Crystal & Space group & Method & Bulk modulus K [GPa] \\
\hline
tetragonal Cu$_2$NiCo$_2$ & I4mm & EAM (force field) & 153 \\